DFT results

Task: estimate the HSE06 result for Ag5Hg2In5(SO4)12 (P2/m).
Answer: atomic volume 14.5 Å^3/atom

Task: estimate the r2SCAN+U result for TiV2O4(OH)2 (P21/c, no. 14).
Answer: atomic volume 9.9 Å^3/atom

Q: What does HSE06+D3 give for Cs4TaAsS3 (P21)?
A: The atomic volume is 35.6 Å^3/atom.

Q: What does r2SCAN give for Fe4SiSb (P4/mmm, no. 123)?
A: The atomic volume is 19.4 Å^3/atom.